With DFT-r2SCAN, we obtain for Y5Sn [Cmmm] an electrons outside the atoms per formula unit of 0.47.